Computed values

Within r2SCAN+rVV10, a Co atom (bonded to 5 C and Co, and to Ge of the surface) of intact adsorbed dicobalt hexacarbonyl tert-butylacetylene on bare Ge(100), with buckled dimers (p(2×2)) (coverage 0.78 per nm²) (remark: partly dissociated, with a bond stretched by over 18%) is found to have a length of the shortest cobalt–carbon bond of 1.75 angstrom, a longest Co–C bond length of 2.24 angstrom, a r(Co-Co) of 2.49 angstrom, an adsorbate–surface Co–Ge bond length of 2.47 angstrom and a vertical distance above the highest heavy atom of the adsorbate-free surface of 2.0 angstrom.